Computed values

Calculations on HCOOH* → COOH* + H* on Ir(211) with r2SCAN+rVV10//rev-vdW-DF2 (remark: the same calculation in rev-vdW-DF2 missed its lab check; the saddle is mainly another motion than the bond's breaking) yield an activation energy (E_a) relative to the adsorbed reactant state of 0.06 eV and a saddle-point energy with respect to the gaseous reactant of -1.28 eV.
Calculations on SiCl2CH3* → SiClCH3* + Cl* on Mo(110) with r2SCAN+rVV10//rev-vdW-DF2 (remark: the same calculation in rev-vdW-DF2 missed its lab check; further bonds break past the saddle) yield an activation energy (E_a) relative to the adsorbed reactant state of 0.02 eV.